We ran DFT-r2SCAN on the Sn-vacancy pair (Sn_Hf–Vac_O) in baddeleyite-type hafnium oxide (oxygen site having 3 hafnium neighbours, mean distance 2.08 Å, excess of spin-up over spin-down worth 0 μB at charge +2 and 1 μB at charge +1, charge +2 relaxed to a metastable form) (remark: one charge is never the lowest (negative U); such values missed their lab check) and found that its reorganisation energy λ for q = +2, starting at the q = +1 equilibrium geometry is 1.37 eV, its Huang–Rhys factor in charge state +2, starting from the geometry of charge state +1 is 45, its effective vibrational energy ħΩ of the charge +2 state along the +2/+1 configuration coordinate is 26 meV, its reorganisation energy λ for q = +1, starting at the q = +2 equilibrium geometry is 1.37 eV, its Huang–Rhys factor in charge state +1, starting from the geometry of charge state +2 is 45 and its effective vibrational energy ħΩ of the charge +1 state along the +2/+1 configuration coordinate is 26 meV.